A Ga atom (neighbours O at 1.82, 1.91 and 1.95 Å; H at 1.57 Å; nearest metal Zn at 2.97 Å; 1.57 Å from the defect) at an O vacancy with one H 2.7 Å away (charge -1; as H on metal; the missing O was bonded to 1 In, 1 Ga and 1 Zn; the metals nearest to the vacant site are Zn at 1.8 Å, In at 1.8 Å, In at 2.8 Å, In at 2.9 Å and Ga at 3.1 Å) in amorphous In-Ga-Zn oxide (In:Ga:Zn = 4:2:3) was studied in DFT (r2SCAN) (remark: not checked against measurements; a learned potential made the glass; metals trap two of the electrons, and in HSE06 such forms are almost never as stable as charge +1; without the cell's charged background, about 0.2 eV higher per unit of positive charge; with the core hole its sign may differ), where its Ga 1s binding energy shift without final-state effects, relative to the Ga average in the defect-free film equals 0.27 eV and its Ga 1s binding energy shift without final-state effects, relative to the same atom in the absence of the defect equals 0.23 eV.
outward diffusion of N at the Mo/Si-terminated tetragonal MoSi2(110) surface (the most weakly bound atom of an adsorbed layer of 9.3 N atoms/nm² (5 per cell), with the others left on the surface, from its most stable site 2.15 to 4.3 Å deep to that up to 2.15 Å deep) was studied in rev-vdW-DF2 + harmonic transition-state theory (remark: not checked against measurements; the layer reconstructs the surface, and other reconstructions may be lower), where its decadic logarithm of the 200 °C rate coefficient in s⁻¹ equals 3.5, its decadic logarithm of the 300 °C rate coefficient in s⁻¹ equals 5.2 and its decadic logarithm of the 400 °C rate coefficient in s⁻¹ equals 6.4.
Within r2SCAN+rVV10, the band of the rock of CH3 bonded to Pt (6 modes per cell) at the reacting site after the step Pt(MeCp)Me3 → C9H15Pt* + H* (Pt(MeCp)Me3 dissociates at a C-H bond of the ring's methyl) on bare Ir(111) (1.0 nm² cell) (remark: such values missed their lab check in r2SCAN+rVV10; the product may have lower forms) is found to have a harmonic freq. (intensity-weighted avg.) of 868 cm-1 and a harmonic frequency with H replaced by D of 651 cm-1.
Within RPBE//rev-vdW-DF2, the reaction Mo(CH2CHCH2)Cp(CO)2* → Mo(CH2CHCH2)Cp(CO)* + CO* on Mo(111) is found to have a transition-state energy relative to the adsorbed reactant of 0.66 eV and a saddle-point energy with respect to the gaseous reactant of -1.39 eV.
gaseous GeMe2(vinyl) (name: dimethyl(vinyl)germanium) was studied in binary-encounter-Bethe (BEB) theory on G0W0 levels//ωB97X-D3(BJ) (remark: this method missed its lab check), where its peak electron-impact total ionization cross section (TICS) equals 15.9 Å².
Within r2SCAN on r2SCAN+rVV10 geometries, a surface Cu atom (bonded to 9 Cu, and to Si of the adsorbate; 0.1 Å above the adsorbate-free surface's top heavy atom; one of 3 alike) beside the adsorbed product of the step SiHMe3 → SiMe3* + H* on bare Cu(111) surface (at a coverage of 1.14/nm²) (remark: the product may have lower forms) is found to have a Q_Bader of Cu (ground state) of -0.01 e, a Bader charge of Cu with the core hole (hole charge included) of 0.50 e and a range of initial-state Cu 2p3/2 core-level shifts among like atoms (max − min) of 0.09 eV.
Within DFT-PBEsol, an adsorbed Hf monomer at a type-B step (triangular microfacet) on Au(111) (remark: the same calculation in r2SCAN+rVV10 missed its lab check on barriers; it may sink or react before it hops) is found to have a hopping activation energy on the upper side of the step, on the terrace of 0.108 eV.
Within ωB97M-V/C-PCM//B3LYP-D4, the HF-induced splitting of the Si–N bond in a water-solvated silicon nitride cluster (SiF3-N(SiH3)2) (extra explicit waters: 4, etchant: 1 M, mechanism: associative) (remark: this method missed its lab check; rough, as its top isn't a saddle; ωB97M-V's Si-N barriers are far below those from measured etch rates) is found to have a ΔG‡ at 25 °C (maximum rise in G from the reactants or any prior minimum) of 42.5 kJ/mol and a log10 of the pseudo-first-order Eyring rate constant per bond in s⁻¹ at 25 °C and 1 mol/L etchant of 5.3.
Substitutional Zn on the Al site adjacent to a Cu interstitial in α-Al2O3 (R-3c) (charge +1, spin 1/2, about C1 symmetry, nucleus: O with 4 Al at 1.91 to 2.10 Å and 1 Cu at 1.97 Å, 1.97 Å from the atom with the most spin) was studied in r2SCAN on HSE06 geometries, where its ¹⁷O NQCC equals 2.03 MHz and its integrated spin magnetization in the atom's Voronoi volume equals 0.078 electrons.
Within r2SCAN+rVV10, a substrate-free TiO2 film (tetragonal rutile, P42/mnm) with (110) orientation and 6 layers of cations (2×1 cell with bare faces: 1 Mg substituted for Ti, 1 V_O, 38 Å² cell, dopant layer = 2nd cation layer from the surface) (remark: this method missed its lab check) is found to have a segregation energy relative to the film centre, negative if favourable of 0.096 eV per Mg.
a freestanding (011)-oriented Hf0.5Zr0.5O2 thin film 8 cation layers thick, cut from the ferroelectric orthorhombic Pca2_1 phase (+1.5% in-plane biaxial strain, no adsorbates, polar axis along [001], Hf and Zr on alternating planes) was studied in r2SCAN+rVV10 (remark: the same calculation in HSE06 missed its lab check; it may have no barrier to the lower form; only metastable; the k-mesh can miss a band edge), where its bulk-referenced ionization potential of the positively polarized surface equals 5.62 eV and its ionization energy from the bulk VBM at the negative polar surface equals 7.26 eV.
Within DFT (r2SCAN), substitutional vanadium on the Ti site in anatase TiO2 (I41/amd) (M_tot = 0 μ_B at q = +1, M_tot = 1 μ_B at q = 0) (remark: the carrier changes its orbital on the way; such barriers missed their lab check, and real ones can be far lower) is found to have a Marcus barrier for conduction-band electron capture by the +1 charge state of 0.00 eV.